Simulation summary

crystal, space group, case, theory, work function [eV]
(101)-oriented Ga7Cu2Ru surface, P4/mnc, -, r²SCAN, 4.2
CoAl6, Cmcm, "(111) surface, no spin", r2SCAN+rVV10, 4.2
(112)-oriented AuMg2 surface, I4/mcm, -, r²SCAN, 3.8
(21-31)-oriented HoCe6O12 surface, R-3, -, r²SCAN, 3.4
Ti5NbC3, C2/m, (001) surface, r2SCAN+rVV10, 4.5
(151)-oriented Pb3HgHo2 surface, Cmmm, -, r²SCAN, 3.7
(10-14)-oriented Nd2N surface, R-3m, -, r2SCAN+rVV10, 2.9
(10-10)-oriented Zn6Nd2Ge3 surface, P-62m, -, r²SCAN, 3.5
(10-2)-oriented Ba3NaO2 surface, P2_1/m, -, r²SCAN, 2.4
(332)-oriented NiHf4As surface, I422, spin-paired calculation, r²SCAN, 4.0
(131)-oriented Zn2IrSc3 surface, Cmmm, -, r²SCAN, 3.8
Mn3Ga2Al, Cmmm, (010) surface, r²SCAN, 4.4
BaMg2Cu, Cmcm, (010) surface, r²SCAN, 2.2
(101)-oriented V3Ti2C5 surface, C2/m, -, r²SCAN, 4.1
ZrAl3-type Pd3In, I4/mmm, (116) surface, r²SCAN, 4.7
SmPtGa, Pnma, (100) surface, r²SCAN, 2.6
(10-10)-oriented Sc7P3 surface, P6_3mc, -, r2SCAN+rVV10, 3.1
(101)-oriented V5C2 surface, P-1, -, r²SCAN, 3.5
Fe2GeSi, P4/mmm, "(001) surface, no spin", r2SCAN+rVV10, 4.6
Y2FeCo2, Cmce, (021) surface, r²SCAN, 2.8
(101)-oriented TaTi4C4 surface, C2/m, -, r²SCAN, 3.7
NaAu4In2, I4/mcm, (100) surface, r²SCAN, 3.5
(131)-oriented Ga6Mg5 surface, Cmmm, -, r²SCAN, 4.0
Sr3Au11, Immm, (013) surface, r²SCAN, 3.2
(10-13)-oriented Al2DyGe2 surface, P-3m1, -, r²SCAN, 4.1
(40-1)-oriented GaNi2Y4Ge4 surface, C2/m, spin-paired calculation, r²SCAN, 4.1
(010)-oriented Al10Fe2Y surface, Cmcm, -, r²SCAN, 4.5
(100)-oriented Re2V13 surface, P-1, -, r²SCAN, 3.9
(010)-oriented InTl2 surface, Cmmm, -, r²SCAN, 3.6
(111)-oriented CsCl-type NiMn surface, -, -, r²SCAN, 4.0
orthorhombic Fe3B, Pnma, (120) surface, r²SCAN, 4.1
(210)-oriented SnGe3 surface, P-4m2, -, r²SCAN, 4.6